First-principles data

G₀W₀@r2SCAN + r2SCAN relaxation energies gives a Se substitutional on F in alpha-aluminum trifluoride (R-3c) (remark: an unsure finite-size correction; the host's gap may be too narrow; not converged with the cell's size; not checked against measurements) a transition level above valence band (+3/+1) of 4.85 eV.
r2SCAN+rVV10 gives F on Sb's site in free-standing monolayer antimonene (buckled honeycomb) (remark: the same atoms are lower as another defect; such values missed their lab check) a transition level above valence band (0/-1) of 1.33 eV, a transition level below conduction band (0/-1) of 0.17 eV and a transition level relative to the vacuum level (0/-1) of -3.74 eV.
DD-RSH-CAM gives a Na substitutional on Al in ordered In₀.₅Al₀.₅P (P-4m2) a transition level above valence band (0/-1) of 0.38 eV, a transition level below conduction band (0/-1) of 2.00 eV, a transition level above valence band (-1/-2) of 0.75 eV and a transition level below conduction band (-1/-2) of 1.62 eV.
DD-r2SCAN predicts that In on Ga's site next to interstitial H in wurtzite GaN (P63mc) (net spin 1 μB at charge 0 and 0 μB at charge -1, in a metastable form at charge 0) (remark: one charge is never the lowest (negative U); the pair isn't bound at some charges) has a transition level above valence band (0/-1) of 2.14 eV and a transition level below conduction band (0/-1) of 1.55 eV.
G₀W₀@r2SCAN + r2SCAN relaxation energies gives a Pd substitutional on Sn in inverse spinel zinc orthostannate (P4₁22) (remark: less sure for a partly filled d or f shell; the host's gap may be too narrow; not converged with the cell's size; not checked against measurements) a transition level above valence band (+1/0) of 0.44 eV and a transition level above valence band (0/-1) of 3.43 eV.
HISS predicts that Hg on Sn's site in rutile SnO2 (P42/mnm) (net spin 1 μB at charge -1 and 0 μB at charge -2) (remark: this method missed its lab check) has a transition level above valence band (-1/-2) of 2.60 eV and a transition level below conduction band (-1/-2) of 1.45 eV.
dielectric-dependent range-separated hybrid r2SCAN predicts that a vacancy of Mo beside O on Te's site in free-standing monolayer 2H-MoTe2 (remark: the defect holds the carrier little better than the perfect sheet does; a charge is only barely stable; such values missed their lab check) has a transition level above valence band (-1/-2) of 1.76 eV, a transition level below conduction band (-1/-2) of 0.14 eV and a transition level relative to the vacuum level (-1/-2) of -3.63 eV.
r2SCAN predicts that Mg on Hf's site next to interstitial H in monoclinic HfO2 (P21/c) (net spin 0 μB at charge +1 and 1 μB at charge 0) (remark: one charge is never the lowest (negative U); this method missed its lab check) has a transition level above valence band (+1/0) of 0.38 eV and a transition level below conduction band (+1/0) of 4.21 eV.